Simulation summary

Y2PtCu3Ge4 in P-4m2 was studied in r²SCAN, where its Y 4d partial density of states at the Fermi level per eV per Y atom equals 0.46, its Pt 5d partial density of states at the Fermi level per eV per Pt atom equals 0.34, its Cu 3d partial density of states at the Fermi level per eV per Cu atom equals 0.11, its Ge 4s partial density of states at the Fermi level per eV per Ge atom equals 0.043 and its Ge 4p partial density of states at the Fermi level per eV per Ge atom equals 0.28. Within r²SCAN, Zn2Ga6Al in R3 is found to have a Zn 3d partial density of states at the Fermi level per eV per Zn atom of 0.014, a Ga 4s partial density of states at the Fermi level per eV per Ga atom of 0.079, a Ga 4p partial density of states at the Fermi level per eV per Ga atom of 0.33 and an Al 3p partial density of states at the Fermi level per eV per Al atom of 0.26. Within r²SCAN, ordered CaGa0.5Al3.5 in P4mm is found to have a Ca 3d partial density of states at the Fermi level per eV per Ca atom of 0.23, a Ga 4s partial density of states at the Fermi level per eV per Ga atom of 0.091, a Ga 4p partial density of states at the Fermi level per eV per Ga atom of 0.24 and an Al 3p partial density of states at the Fermi level per eV per Al atom of 0.19. Within r²SCAN, TiNb3S6 in P6322 is found to have a Ti 3d partial density of states at the Fermi level per eV per Ti atom of 0.22, a Nb 4d partial density of states at the Fermi level per eV per Nb atom of 0.022 and a S 3p partial density of states at the Fermi level per eV per S atom of 0.004. VNi5Ir6 in Immm was studied in r²SCAN, where its V 3d partial density of states at the Fermi level per eV per V atom equals 0.66, its Ni 3d partial density of states at the Fermi level per eV per Ni atom equals 0.86 and its Ir 5d partial density of states at the Fermi level per eV per Ir atom equals 0.89. La4AmN5 in I4 was studied in r²SCAN, where its La 5d partial density of states at the Fermi level per eV per La atom equals 0.036, its La 4f partial density of states at the Fermi level per eV per La atom equals 0.007, its Am 6d partial density of states at the Fermi level per eV per Am atom equals 0.022, its Am 5f partial density of states at the Fermi level per eV per Am atom equals 0.53 and its N 2p partial density of states at the Fermi level per eV per N atom equals 0.035. Within r²SCAN+rVV10, Rb12KO7 in R-3 is found to have an O 2p partial density of states at the Fermi level per eV per O atom of 1.31. HoVB4 in Pbam was studied in r²SCAN, where its Ho 5d partial density of states at the Fermi level per eV per Ho atom equals 0.18, its V 3d partial density of states at the Fermi level per eV per V atom equals 0.58 and its B 2p partial density of states at the Fermi level per eV per B atom equals 0.051.